Experiment gives ZnGeAs2 (chalcopyrite, I-42d) a band gap of 1.15 eV (300 K). We ran HSE on orthorhombic ZnGeAs2 (Fdd2) and found that its computed band gap is 1.05 eV.
When tetragonal MoRu4Al3 (P4/mmm) is calculated with r²SCAN, the elastic tensor component C33 is 426.1 GPa, the elastic tensor component C44 is 114.1 GPa, the Voigt-Reuss-Hill Poisson ratio ν_VRH is 0.281, the longitudinal wave speed c_L in a polycrystal is 6.822 km s⁻¹, the S-wave velocity of the polycrystalline material is 3.764 km s⁻¹ and the Debye temperature Θ_D from the average sound velocity is 522.7 K.